indium nitride, Mn at an interstitial site (Mn(i)) by r²SCAN → nearest-neighbour Mn–N distance, charge state +3 1.93 Å, nearest-neighbour Mn–N distance, charge state +2 2.06 Å